DFT results

orthorhombic Ni3CrSe2S2 (Cmm2, no. 35)
functional: r2SCAN
Cr–S nearest-neighbor distance: 2.16 angstrom
Ni–S nearest-neighbor distance: 2.19 angstrom
Cr–Se nearest-neighbor distance: 2.30 angstrom

triclinic Ca8Ni2Ag (P-1, no. 2)
functional: r2SCAN
Ni–Ni nearest-neighbor distance: 2.33 angstrom
Ca–Ni nearest-neighbor distance: 2.81 angstrom
Ca–Ag nearest-neighbor distance: 3.00 angstrom

monoclinic Pt3Zn7 (C2/m, no. 12)
functional: r2SCAN
Pt–Zn nearest-neighbor distance: 2.62 angstrom
Zn–Zn nearest-neighbor distance: 2.67 angstrom

trigonal Y3P2Te (P-3m1, no. 164)
functional: r2SCAN
Y–P nearest-neighbor distance: 2.77 angstrom
Y–Te nearest-neighbor distance: 3.14 angstrom

tetragonal Ca2Au3ZnSi4 (P-4m2, no. 115)
functional: r2SCAN
Au–Si nearest-neighbor distance: 2.44 angstrom
Zn–Si nearest-neighbor distance: 2.55 angstrom
Ca–Si nearest-neighbor distance: 3.14 angstrom

Ti5WAl2 (I4/mmm)
functional: r2SCAN
Ti–Ti nearest-neighbor distance: 2.75 angstrom
Ti–W nearest-neighbor distance: 2.75 angstrom
Ti–Al nearest-neighbor distance: 2.79 angstrom

triclinic Ba2CaYCo8O14 (P1, no. 1)
functional: r2SCAN+U
Co–O nearest-neighbor distance: 1.80 angstrom
Y–O nearest-neighbor distance: 2.20 angstrom
Ca–O nearest-neighbor distance: 2.31 angstrom
Ba–O nearest-neighbor distance: 2.73 angstrom

orthorhombic FrAgS (Cmcm, no. 63)
functional: r2SCAN+rVV10
Ag–S nearest-neighbor distance: 2.36 angstrom
Fr–S nearest-neighbor distance: 3.61 angstrom

L10 PdPt (P4/mmm, no. 123)
functional: r2SCAN
Pd–Pd nearest-neighbor distance: 2.77 angstrom
Pt–Pt nearest-neighbor distance: 2.77 angstrom

Na2InUCl8 (P2/m)
functional: r2SCAN+U
In–Cl nearest-neighbor distance: 2.47 angstrom
U–Cl nearest-neighbor distance: 2.71 angstrom
Na–Cl nearest-neighbor distance: 2.74 angstrom

orthorhombic Co7Ir3 (Amm2, no. 38)
functional: r2SCAN
Co–Co nearest-neighbor distance: 2.47 angstrom
Co–Ir nearest-neighbor distance: 2.56 angstrom

cubic NaCaMnH6 (F-43m, no. 216)
functional: r2SCAN
Mn–H nearest-neighbor distance: 1.64 angstrom
Ca–H nearest-neighbor distance: 2.52 angstrom
Na–H nearest-neighbor distance: 2.52 angstrom